First-principles data

BiSb in Imm2 by r²SCAN+rVV10 => density of states at the Fermi energy including spin-orbit interaction 0.04 per eV per atom